Simulation summary

With DFT (r2SCAN), we obtain for the (100) surface of ScTaO4 (I-4m2) a specific surface energy of 0.93 J m⁻².